Computed values

compound & space group & case & method & remark & result \\
\hline
aqueous cleavage of the Hf-N bond of Hf(NH2)3-NHHf(NH2)3 (a cluster model of a nitrogen-rich nitride of Hf) by H2O2 (keeping its O-O bond) & - & microsolvated by 3 extra waters, 1 mol/L etchant, metal binds the entering ligand first & LC-ωPBE-D3(BJ)/SMD//B3LYP-D4 & this method missed its lab check; includes the metal's uptake of water; the metal may hold too few waters; forms with a further bridge, which can be much lower, were left out & G$_{rel}$ of the 2nd TS (H transfer, 25 °C, reference: reactants at infinite separation) -438.1 kJ mol⁻¹ \\
interstitial O near the interface of amorphous HfO2 on amorphous In2O3 & - & 0.3 Å into the amorphous HfO2 from interface 2, bonded to 1 Hf + 2 O at charge +2, bonded to 3 Hf at charge -2 & HSE & one site in one model & M$_{tot}$ (spin) for charge state +2 0.00 μB; nearest-neighbor distance of the O atom, to O, charge state +2 1.410 Å; IAO charge of the O atom, charge state +2 -0.01 e \\
V$_{2}$AlC (vanadium aluminum carbide) & P6$_{3}$/mmc & nickel diffusion via vacancies, occupying the Al lattice site, associated with a missing Al atom & r²SCAN & this method missed its lab check & activation energy of diffusion at a fixed vacancy concentration 1.00 eV \\
Gd-doped polar orthorhombic HfO$_{2}$ (Pca2₁) with Gd on 6.25% of cation sites and charge-compensating vacancies on 1.56% of O sites & - & (001)-oriented film at -3% biaxial strain, single Hf$_{30}$Gd$_{2}$O$_{63}$ special quasirandom structure, lowest unconstrained polarization-switching path found for 32 formula units & r2SCAN+rVV10 & not checked against measurements; the path passes a structure below both polar states & barrier height for polarization switching 25.8 meV per formula unit \\
Lu in place of Al at the 180° domain wall on (10-10) in wurtzite AlN & - & the zigzag inversion boundary IDB*, charge 0, one defect per 185 Å² of wall, wall moving held flat & r2SCAN+rVV10 & not checked against measurements & barrier to the wall stepping through the defect in the more favourable direction 5.988 eV; energy barrier for the domain wall to step through the defect in the harder direction 6.115 eV; overall DW propagation barrier across the defect site (easier direction) 6.081 eV; maximum cumulative energy rise as the domain wall passes the defect, harder direction 6.115 eV; intrinsic domain-wall motion barrier (no defect) for the same wall area 6.034 eV \\
isolated Cl adatom on the bare ZrN(100) surface & - & - & rev-vdW-DF2 & not checked against measurements; the program warned about an electronic state & atomic adsorption energy with respect to the isolated atom (negative means binding) -4.612 eV \\
amorphous In-Ga-Zn oxide (In:Ga:Zn = 1:3:6) & - & O atom (of a hydroxyl; neighbours Zn at 1.94 Å (which has 4 O), Zn at 1.99 Å (5 O), Zn at 2.07 Å (5 O); H at 0.991 Å; 0.99 Å from the defect) at interstitial H (charge +1; as a hydroxyl; nearest metals Zn at 2.3 Å, Zn at 2.4 Å, Zn at 2.5 Å, Ga at 2.8 Å and Zn at 2.8 Å) & LAK ΔSCF on r2SCAN geometries & a learned potential made the glass; without the cell's charged background, about 0.2 eV higher per unit of positive charge & core-electron binding energy shift ΔCEBE of O 1s from the O mean in the defect-free film 1.73 eV \\
amorphous ternary oxide containing gallium and zinc in a mole ratio of 1 to 5 & - & O atom (bonded to 4 Zn; 2.88 Å from the defect) at interstitial H (charge -1; as H on metal; nearest metals Zn at 1.6 Å, Zn at 1.7 Å, Ga at 3.3 Å, Zn at 3.4 Å and Zn at 3.5 Å) & HSE06 on r2SCAN geometries & such values missed their lab check; a learned potential made the glass; usually not the lowest form at this charge; includes a lasting rearrangement of the glass & ¹⁷O NMR quadrupolar coupling parameter C_Q 2.39 MHz \\
pristine (111) facet of Ni & - & ordered monolayer of the phosphonic acid C11H23O3P (R-PO(OH)2 → RPO3H* + ½ H2, R = undec-10-enyl), molecules packed at 3.21 per nm², 1 to a cell & rev-vdW-DF2 & this kind of calculation missed its lab check & monolayer thickness d between the uppermost atoms of the uncoated substrate and of the molecules, neglecting H 10.7 Å \\
polar orthorhombic (Pca21) Hf0.5Zr0.5O2 with Sc on 6.25% of the cation sites and W on 3.12% of the cation sites & - & stress-free, one quasi-random Zr15Hf14Sc2WO64 cell, uniform polarization reversal with oxygen crossing the cation planes, through Pbcm & GGA-PBEsol & the same calculation in r2SCAN+rVV10 missed its lab check; real films switch at far lower fields & E$_{c}$,int from the path's maximum slope, forward direction 16.3 MV/cm; homogeneous-switching coercive field from the path's steepest slope, backward 16.2 MV/cm \\
amorphous ternary oxide containing indium and zinc in a mole ratio of 1 to 3 & - & O atom (bonded to 1 In and 3 Zn at 1.93 to 2.26 Å), quenched, defect-free, sample ID 5 & LAK on r2SCAN geometries & such values missed their lab check; a learned potential made the glass & ¹⁷O NMR quadrupolar coupling parameter C_Q -1.96 MHz \\
a-InGaZnO (In:Ga:Zn = 2:3:1) & - & Ga atom (with a share of the trapped electrons; neighbours O at 1.88, 1.88 and 2.07 Å; nearest metal In at 2.72 Å; 1.45 Å from the defect) at an O vacancy (charge 0; the missing O was bonded to 2 In and 1 Ga; nearest metals Ga at 1.5 Å, In at 2.4 Å, In at 2.5 Å, Zn at 2.9 Å and Ga at 2.9 Å) & LAK ΔSCF on r2SCAN geometries & not checked against measurements; a learned potential made the glass & core-electron binding energy shift ΔCEBE of Ga 2p from the Ga mean in the defect-free film -0.69 eV \\
Cr_i in a-SiN:H ([H] = 20 at.%) & - & in the 0 charge state, mean over the most stable site of each cell & DD-PBE0 on r2SCAN geometries & not checked against measurements; the glass is a bond-switching model; the guest binds to a flaw of the glass in some cells & dissolution energy with respect to a free Cr atom -2.40 eV \\
interstitial O in amorphous In-Zn oxide (In:Zn = 2:1) & - & at a site where it rests at charge 0 as a peroxide ion, with O bonded to In at 2.21 Å, In at 2.27 Å, In at 2.27 Å, and O bonded to In at 2.09 Å, In at 2.36 Å, In at 2.64 Å & HISS & a learned potential made the glass; not checked against measurements, and a related check on crystals missed; a single hole may be bound too weakly; one site in one model; includes a lasting rearrangement of the glass & effective two-electron correlation energy (U_eff) -1.17 eV \\
the gas-phase ligand exchange BHBr2 + AlH3 → BH2Br + AlH2Br & - & - & ωB97X-D3(BJ) & - & entropy of reaction at 298 K and 1 bar 12.0 J/(mol K); zero-point vibrational energy contribution to the heat of reaction 6.5 kJ mol⁻¹ \\
gas-phase formation of WOI$_{4}$ and HCl from WOClI$_{3}$ and HI by protonolysis & - & - & transition-state theory with Eckart tunneling on ωB97M-V//ωB97X-D3(BJ) & this method missed its lab check on rates & base-10 logarithm of the limiting high-pressure rate constant k$_{∞}$ in cm³ molecule⁻¹ s⁻¹ at 100 °C -21.5; base-10 logarithm of the limiting high-pressure rate constant k$_{∞}$ in cm³ molecule⁻¹ s⁻¹ at 200 °C -19.9; base-10 logarithm of the limiting high-pressure rate constant k$_{∞}$ in cm³ molecule⁻¹ s⁻¹ at 300 °C -18.9; base-10 logarithm of the limiting high-pressure rate constant k$_{∞}$ in cm³ molecule⁻¹ s⁻¹ at 400 °C -18.2 \\
W(110)/monoclinic HfO$_{2}$(010)/W(110) with an excess of 5.6 O atoms nm⁻² & - & W atom (bonded to 1 O at 2.04 Å and 10 W at 2.71 to 3.18 Å; bonded to the added O; 4.4 Å into the electrode from the electrode's other outer plane) at interstitial O (3.5 Å into the electrode from the electrode's outer plane) in a stack & PBEsol ΔSCF on r2SCAN geometries & atoms' shifts narrowly missed their lab check; one small model of the interface & W 4f core-level shift relative to the same atom in the defect-free structure 0.17 eV; initial-state W 4f binding energy shift relative to the same atom in the defect-free structure 0.25 eV; final-state (screening) contribution to the W 4f binding energy shift relative to the same atom in the defect-free structure -0.08 eV \\
(110)-oriented germanium with hydrogen surface termination outside the reaction site & - & band of the twist of BH2 bonded to two Ge (mixed with the wag of H bonded to B and Ge; one mode per cell) at the reacting site after the step B2H6(g) → BH3* + BH3(g) (at two bonded surface atoms (bare Ge and bare Ge)), supercell cross-section 1.4 nm² & r2SCAN+rVV10 & the product may have lower forms & harmonic wavenumber 955 1/cm; harmonic frequency with H replaced by D 691 1/cm \\
zincblende indium(III) phosphide & F$\bar{4}$3m & phosphorus-phosphorus pair (P$_\text{In}$–P$_\text{In}$), charge -1, spin 1/2, about C1 symmetry, nucleus: In with 4 P at 2.55 to 2.58 Å, 3.83 Å from the atom with the most spin & HSE & this charge is never the stable one & net spin within the atom's Voronoi cell 0.020 electrons; net s-electron spin within the atom's projector augmented-wave sphere 0.007 electrons; PAW-sphere p spin population of the atom 0.007 electrons; d-orbital spin population in the atom's PAW sphere 0.004 electrons \\
amorphous ternary oxide containing indium and gallium in a mole ratio of 1 to 5 & - & Ga atom (with a share of the trapped electrons; neighbours O at 1.89, 1.94 and 1.95 Å; nearest metal In at 2.62 Å; 2.57 Å from the defect) at interstitial H (charge -1; as a hydroxyl; nearest metals In at 2.5 Å, Ga at 2.6 Å, Ga at 2.6 Å, In at 3.0 Å and Ga at 3.2 Å) & r²SCAN & not checked against measurements; a learned potential made the glass; metals trap two of the electrons, and in HSE06 such forms are almost never as stable as charge +1; without the cell's charged background, about 0.2 eV higher per unit of positive charge; with the core hole its sign may differ & ΔE$_{B}$(Ga 1s, initial state) with respect to the pristine-film Ga average 0.17 eV; initial-state Ga 1s core-level binding energy shift relative to the same atom in the defect-free structure -0.08 eV \\
the gas-phase reaction Hf(N(CH3)2)3Cp + cyclo[NHSiH2NHSiH2] → Hf(NHSiH2NHSiH2N(CH3)2)(N(CH3)2)2Cp & - & second reactant: a molecular model of a silazane ring of two Si; surface modeled: silicon nitride & ωB97X-D3(BJ) & - & hafnium–nitrogen distance across the broken bond in the product 3.97 Å; Mayer bond order of the broken Hf-N bond in the product 0.00; new Hf–N bond length in the product 2.09 Å; Mayer bond index for the Hf-N bond formed in the product 0.96; new Si–N bond length in the product 1.73 Å; Mayer bond index for the Si-N bond formed in the product 1.06 \\
the reaction Ru(CH3)Cp(CO)2* → Ru(CH2)Cp(CO)2* + H* on Ru(0001) precovered with 6.3 CH3 per nm² & - & 1.59 nm² cell & harmonic transition-state theory on r2SCAN+rVV10//rev-vdW-DF2 & the same calculation in rev-vdW-DF2 missed its lab check on clean surfaces' barriers; the layer rearranges into a higher form than its reference, and a lower one may exist; the barrier may be too high, as the path starts above the reactants' lowest state; the search may have missed a lower arrangement of the layer; may be too fast, as any rise to the separated fragments isn't counted & log10 k$_{fwd}$ (s⁻¹) at 200 °C 6.6; log10 k$_{fwd}$ (s⁻¹) at 300 °C 7.7; log10 k$_{fwd}$ (s⁻¹) at 400 °C 8.5 \\
interstitial B at the Σ5 (310)[001] symmetric tilt grain boundary in θ-CuAl2 & - & 2.2 solutes per nm² of boundary & PBEsol + Landauer transport & the same calculation in r2SCAN missed its lab check on pure metals' clean boundaries; may include another fault beside the boundary; may not be converged & additional specific resistance due to the solute 0.203 fΩ m²; RA 0.650 fΩ m²; mean probability of electron backscattering at the interface 38.3 %; Landauer conductance per unit area 0.5896 ×10¹⁵ S/m² \\
SiO$_{2}$ (silicon dioxide) & P4$_{1}$2$_{1}$2 & α-cristobalite, uniaxial tension along [100], other stresses relaxed & r²SCAN & - & volume strain ε$_{V}$ in tension at ε = 1% 1.2 %; volume strain ε$_{V}$ in tension at ε = 2.5% 2.9 %; volume strain ε$_{V}$ in tension at ε = 5% 6.0 %; volume strain ε$_{V}$ in tension at ε = 6.2% 7.4 %; volume strain ε$_{V}$ in tension at ε = 6.9% 8.2 %; volume strain ε$_{V}$ in tension at ε = 7.5% 9.0 % \\
β-silicon nitride & - & carbon-germanium pair (C$_\text{Si}$–Ge$_\text{Si}$), total magnetization (μB): 0 for q = 0, 1 for q = -1, metastable minimum for q = 0 & r²SCAN & from an extrapolated curve; such values missed their lab check & structural relaxation energy of the q = -1 state from the atomic positions of the q = 0 state 2.06 eV; dimensionless Huang–Rhys coupling constant S for the defect relaxing in charge state -1 from its charge 0 geometry 47 \\
elementary step Si(CH$_{3}$)$_{3}$(OH)* + * → Si(CH$_{3}$)$_{3}$* + OH* on W(110) & - & - & rev-vdW-DF2 & not checked against measurements & Δ$_{r}$E for separately adsorbed species -0.64 eV \\
β-Ga2O3 & C2/m & Sn on Ga's site next to Zn on Ga's site, in its lowest form at each charge & DD-r2SCAN & the supercell may bias an open shell's anisotropy; not checked against measurements & min eig(P$_{ij}$), elastic dipole tensor, q = +1, E$_{F}$ − E$_{VBM}$ = 0 (positive for expansion) 10.3 eV; P$_{2}$ (principal elastic dipole components ordered P$_{1}$ ≤ P$_{2}$ ≤ P$_{3}$, positive = expansive), q = +1, E$_{F}$ = E$_{VBM}$ 13.2 eV; maximum eigenvalue of the elastic dipole tensor P$_{ij}$ for q = +1 and E$_{F}$ = E$_{VBM}$ (positive = expansive) 13.3 eV \\
shorted capacitor of wurtzite Al0.67Sc0.33N (0001) on Ti-ended TiN(111) and under W(110) & - & 8 cation planes thick, ordered alloy with zigzag chains of the rarer cation, rock-salt TiN and bcc W strained to fit the film, abrupt single-domain model, polarized away from the top interface & r2SCAN+rVV10 & not checked against measurements; the bottom electrode is strained by up to 5.6% & P$_{⊥}$ (E = 0, mid-film structure, vs. layered hexagonal) 110.9 μC/cm2; D (mid-film) 113.1 μC/cm2; mid-film ε$_{⊥}$ (vs. bulk clamped to the film's in-plane lattice) 0.5 % \\
zircon-type ZrSiO$_{4}$ & - & lanthanum-yttrium pair (La$_\text{Zr}$–Y$_\text{Zr}$), charge 0, spin 1, about C1 symmetry, nucleus: O with 1 Si at 1.62 Å, 1 Zr at 2.17 Å and 1 Y at 2.62 Å, 6.99 Å from the atom with the most spin & HSE & the defect's images may have set the spin's place & ¹⁷O hyperfine coupling (A$_{xx}$ + A$_{yy}$ + A$_{zz}$)/3 -16.3 MHz; electron–nuclear dipolar coupling constant T for ¹⁷O (A∥ = A$_{iso}$ + 2T) -39.5 MHz; C$_{Q}$(¹⁷O) -8.57 MHz; asymmetry of the EFG tensor 0.79; net spin within the atom's Voronoi cell 0.483 electrons; net s-electron spin within the atom's projector augmented-wave sphere 0.008 electrons \\
gaseous GeH3(vinyl) & - & name: vinylgermane & binary-encounter-Bethe (BEB) theory on Hartree-Fock orbitals with an ωB97M-V threshold & this method missed its lab check & peak value of the total electron ionisation cross-section Q$_{ion}$ 9.25 Å² \\
wurtzite AlN & P63mc & O on N's site next to Ti on Al's site, charge -1, spin 3/2, about C1 symmetry, nucleus: Al with 4 N at 1.85 to 1.90 Å, 5.23 Å from the atom with the most spin & HSE & - & ²⁷Al C$_{Q}$ 2.51 MHz; asymmetry of the EFG tensor 0.87; net spin within the atom's Voronoi cell 0.015 electrons; net s-electron spin within the atom's projector augmented-wave sphere 0.005 electrons; PAW-sphere p spin population of the atom 0.005 electrons; d-orbital spin population in the atom's PAW sphere 0.002 electrons \\
IrO$_{2}$ (iridium dioxide) & P4$_{2}$/mnm & iron at an interstitial site & r²SCAN & not checked against measurements & Fe defect formation energy (reference: elemental bulk Fe) 1.63 eV \\